Simulation summary

With PBEsol, we obtain for tetragonal Ag1 B1 S2 [I-42d, tetragonal] a me* of 0.37 m₀.
Calculations on Mg4S2SeTe [P3m1] (-1.5% biaxial strain in the (0001) plane) with PET-OMat-S (machine-learned potential) yield a cell volume per atom of 26.2 Å³ per atom.
With MACE-MPA-0 (machine-learned potential), we obtain for monoclinic N3 Ru2 Ta4 [C2/m, monoclinic] (+1.5% (001) biaxial strain) a cell volume per atom of 12.9 Å³ per atom.
Calculations on monoclinic Al1 O4 Ta1 [C2/m, monoclinic] (uniaxial strain ∥ [010]: -2.25%, transverse dimensions constant) with HSE06@PBE yield a calculated E_gap of 6.13 eV.
Calculations on rhombohedral La1 O6 Ru1 Sr2 [R-3, rhombohedral] with vdW-DF yield a net magnetization of 0.30 μB per atom.
With PBEsol, we obtain for orthorhombic La2Ti2O7 [Cmc2_1, orthorhombic] (under +2.4% shear between [010] and [100]) a calculated minimum direct energy gap of 2.933 eV. In experiments on unstrained La2Ti2O7 (P21), the optical gap is 4.0 eV.
With PBEsol, we obtain for monoclinic ordered PtSi0.5Ge1.5 [Cm, monoclinic] (cell parameters taken from Sn2SiGe3) a density of states within about 0.2 eV of the Fermi energy of 0.540 states/eV per atom.
Calculations on monoclinic Ge1 Nb3 Ru3 Si2 Sn1 [Pm, monoclinic] with r2SCAN yield a ΔEf of -0.30 eV/atom.
With HSE06@PBE, we obtain for trigonal Al3 As1 P2 [P3m1, trigonal] (-2.4% strain applied along the [0001] axis) a calculated E_gap of 2.04 eV.
Calculations on Cs3ZnBr5 [I4/mcm] (-1.5% biaxial strain in the (001) plane) with PBEsol yield an E_strained − E_unstrained of 0.888 meV atom⁻¹ and a half-trace of the in-plane stress tensor (compression negative) of -0.227 GPa.
With PBEsol, we obtain for monoclinic Pb1 Si1 Sn1 [C2/m, monoclinic] a density of 7.198 g/cm^3, a nearest-neighbor distance averaged over all atoms of 2.591 Å, a unit-cell edge length a of 17.45 Å, a length of lattice vector b of 3.612 Å, a cell parameter along the c axis of 5.395 Å and a β angle of the conventional unit cell of 106.2 °.
With PBEsol, we obtain for SiGe5N8 [Pm] (+2.4% biaxial strain in the (001) plane) a cell volume per atom of 12.5 Å³ per atom.